DFT results

Task: estimate the DD-PBE0 on HSE06 geometries result for Ga on P's site in zinc-blende GaP (space group F-43m) (charge +1, spin 3/2, about Td symmetry, nucleus: Ga with 3 P at 2.34 Å and 1 Ga at 2.54 Å, 2.54 Å from the atom with the most spin, mean of 4 alike) (remark: the ground state is unsure; the isotropic part lacks core polarization).
Answer: Fermi contact term for ⁶⁹Ga 64.8 MHz and dipolar hyperfine coupling T(⁶⁹Ga) (A∥ = A_iso + 2T) 22.1 MHz

Q: What does HSE06 give for Cd_Ga in β-Ga2O3 (charge 0, spin 1/2, on the Ga site with 6 O at a mean 2.00 Å, about C1 symmetry, nucleus: Ga with 6 O at 1.94 to 2.03 Å, 2.02 Å from the atom with the most spin) (remark: the isotropic part lacks core polarization)?
A: The Fermi contact term for ⁶⁹Ga is -45.3 MHz and the dipolar hyperfine coupling T(⁶⁹Ga) (A∥ = A_iso + 2T) is 0.16 MHz.

Q: What does PBEsol on HSE06 geometries give for N_As-Se_As in GaAs (charge 0, spin 1/2, about Cs symmetry, nucleus: Ga with 4 As at 2.45 to 2.47 Å, 7.61 Å from the atom with the most spin, mean of 2 alike) (remark: this charge is never the stable one; the cell is far too small for this state; rough, as it's sensitive to the k-mesh; the isotropic part lacks core polarization)?
A: The Fermi contact term for ⁶⁹Ga is 143 MHz and the dipolar hyperfine coupling T(⁶⁹Ga) (A∥ = A_iso + 2T) is 1.85 MHz.

Q: What does HSE06 give for Ag_i in GaN (charge +2, spin 1/2, about Cs symmetry, nucleus: Ga with 4 N at 1.90 to 2.01 Å and 1 Ag at 2.57 Å, 2.01 Å from the atom with the most spin, mean of 2 alike) (remark: the isotropic part lacks core polarization)?
A: The Fermi contact term for ⁶⁹Ga is -78.5 MHz and the dipolar hyperfine coupling T(⁶⁹Ga) (A∥ = A_iso + 2T) is -1.43 MHz.

Task: estimate the DD-PBE0 on HSE06 geometries result for Ga_Si-Cu_i in alpha-quartz SiO2 (space group P3_221, no. 154) (charge -1, spin 1/2, about C1 symmetry, nucleus: Ga with 4 O at 1.77 to 1.85 Å, part of the defect, 2.82 Å from the atom with the most spin) (remark: this charge is never the stable one; the isotropic part lacks core polarization).
Answer: Fermi contact term for ⁶⁹Ga 2.95 MHz and dipolar hyperfine coupling T(⁶⁹Ga) (A∥ = A_iso + 2T) 0.27 MHz

Q: What does PBEsol on HSE06 geometries give for Ga_Al-Zn_Al in AlN (charge +1, spin 1, about Cs symmetry, nucleus: Ga with 4 N at 1.92 to 1.98 Å, part of the defect, 4.93 Å from the atom with the most spin) (remark: the isotropic part lacks core polarization)?
A: The Fermi contact term for ⁶⁹Ga is -29.9 MHz and the dipolar hyperfine coupling T(⁶⁹Ga) (A∥ = A_iso + 2T) is 1.51 MHz.